Calculated properties

Calculations on MgPbSSe (space group R3m) (+2.4% uniaxial strain along [0001], other dimensions held) with PBEsol (remark: doubtful) yield a static k value of 45.2.

With r2SCAN+rVV10, we obtain for orthorhombic SnMgSe2 (space group Pmmn) a reflectance (589 nm) of 44.58 %, an optical constant n at 589 nm of 4.031, an optical constant n at 193 nm of 1.572 and an optical constant k at λ = 193 nm of 1.546.

Calculations on TaSn2 (space group P6222) with HSE06 yield a formation energy from the elements of 0.06 eV atom⁻¹.

With TASK, we obtain for triclinic AlAsSSe3 (space group P1) (in the unit cell of AlPSSe3) a computed minimum direct band gap of 1.836 eV.

With MACE-MPA-0+D3(BJ) (machine-learned potential), we obtain for tetragonal La2Sn2O5Se2 (space group I4/mmm) (remark: without LO-TO splitting) an ω_max(Γ) of 886 cm⁻¹.

With PET-OMAD-S (machine-learned potential), we obtain for orthorhombic SrYKSe3 (space group Cmcm) (remark: doubtful: the cell's symmetry or starting geometry may have kept it from a lower structure) a formation energy from the elements of -1.59 eV atom⁻¹.

Calculations on orthorhombic Ti3Ga (space group Cmcm) with BEEF-vdW (remark: doubtful: it includes the strain energy of another functional's geometry) yield a formation energy from the elements of -0.31 eV atom⁻¹.

Calculations on orthorhombic RhSn2 (space group Cmce) with LDA (remark: doubtful: the average over energy may be far from the value at the Fermi level itself, and can even change the other way) yield an electronic DOS in a window of about ±0.4 eV centered on the Fermi energy of 0.387 states/eV per atom.

Calculations on L1₂-ordered Pt3Ag (under uniaxial strain of +1% in the [110] direction) with r2SCAN yield an average v_F of 4.318 10⁵ m/s, a strain-induced change in total energy of 0.848 meV per atom and a uniaxial tensile stress (negative in compression) of 1.600 GPa.

With r2SCAN, we obtain for cubic HfScIr2 (space group Fm-3m) a ρ of 14.79 g cm⁻³, an average nearest-neighbour interatomic distance of 2.809 Å, an a-axis lattice constant of 6.488 Å and a mean distance d_avg of the 8 nearest atoms from the Sc site of 2.809 Å.

With r2SCAN, we obtain for monoclinic Cu2HgAl2S5 (space group Cm) a ρ of 4.575 g cm⁻³, an average nearest-neighbour interatomic distance of 2.283 Å, an a-axis lattice constant of 19.84 Å, a unit-cell parameter b of 3.770 Å, a lattice parameter c of 5.456 Å and a conventional unit cell angle β of 105.5 °.

With HSEsol, we obtain for anorpiment (As2S3) (under 2 GPa) an optical absorption threshold at 10 per micron of 3.103 eV, a reflectance (589 nm) of 24.76 %, an optical constant n at 589 nm of 2.981, an optical constant k at λ = 589 nm of 0.000, an optical constant n at 193 nm of 2.319 and an optical constant k at λ = 193 nm of 2.141. Experimentally, As2S3 (amorphous) at ambient pressure has a refractive index of 2.41 (at 5300 nm).

Calculations on hexagonal LiSr2AgP2 (space group P-6m2) with SevenNet-0 (machine-learned potential) yield a wavenumber of the lowest-lying optical phonon at the Brillouin zone centre (negative if imaginary) of 70.34 cm⁻¹.

With MS-B86bl, we obtain for Al2B6P2Sb5As (space group Cm) (remark: doubtful: it includes the strain energy of another functional's geometry) a formation energy from the elements of 0.29 eV atom⁻¹.

With BEEF-vdW, we obtain for tetragonal SrTeSe2 (space group P4mm) a mean atomic volume of 30.6 Å³/atom.

Calculations on orthorhombic Cs2PbSi (space group Cmcm) with PBEsol yield a wavenumber of the lowest-lying optical phonon at the Brillouin zone centre (negative if imaginary) of -97.86 cm⁻¹.

Calculations on TaCo2Al (space group Fm-3m) (+0.5% biaxial strain in the (001) plane) with r2SCAN yield a mean atomic volume of 13.0 Å³/atom.

With r2SCAN+D3(BJ)-ATM, we obtain for thiourea (CH4N2S) phase VI (space group Pnma) (under 1 GPa) a computed minimum direct band gap of 3.668 eV.

With HSE06, we obtain for rhombohedral InTlF6 (space group R-3) an a-axis lattice constant of 5.570 Å, a lattice parameter c of 14.81 Å, a ρ of 5.423 g cm⁻³ and an average nearest-neighbour interatomic distance of 2.093 Å.

With PBEsol, we obtain for D019 Ti3Al (+1% (11-20) biaxial strain, out-of-plane dimension fixed) a strain-induced change in total energy of 2.848 meV per atom and an avg. in-plane stress (+ = tension) of 2.782 GPa.

With PBEsol, we obtain for orthorhombic GaAl2PAs2 (space group Imm2) (-1% biaxial strain parallel to (100)) a mean atomic volume of 21.7 Å³/atom.

Calculations on Al4ZrGeS10 (space group Amm2) (-0.5% biaxial strain in the (100) plane) with TASK (remark: doubtful) yield a m_e* of 1.25 m₀.

With LDA, we obtain for trigonal NbWMoSe6 (space group P3m1) a mean atomic volume of 19.7 Å³/atom.

Calculations on Nb4WCr3N4 (space group Amm2) with HSE12 yield a computed bandgap of 0.00 eV.

Calculations on monoclinic FeCo6Ga3 (space group P2_1/m) (under uniaxial strain of +3% in the [100] direction) with HSE06 yield a computed bandgap of 0.00 eV.

Calculations on trigonal SrY2S3 (space group P-3m1) (P-3m1 chemical order, 33% hetero-pairs) with PBEsol yield an electronic DOS in a window of about ±0.4 eV centered on the Fermi energy of 0.333 states/eV per atom.

Calculations on cubic Au2CuIn (space group Fm-3m) with HSE06 yield a computed bandgap of 0.00 eV.

With rSCAN, we obtain for orthorhombic BeHgMgS3 (space group Imm2) a m_e* of 0.24 m₀.

With HSE06, we obtain for rhombohedral Co4P4Se3S (space group R3) a computed minimum direct band gap of 2.162 eV.

Calculations on monoclinic Ti3SnO8 (space group P2) with GLLB-SC yield a computed bandgap of 4.57 eV.

With SevenNet-l3i5 (machine-learned potential), we obtain for monoclinic Ba2InAsP (space group P2_1/m) (under 0.5 GPa) a mean atomic volume of 33.9 Å³/atom.

With PBEsol, we obtain for orthorhombic BeZnSi2P4 (space group Fmm2) a relative energy E_rel (reference: I-4 ordering) of 15.83 meV per atom.